Calculated properties

## LiCaCuSiS4 (I-4)
r2SCAN results
calculated band gap: 1.95 eV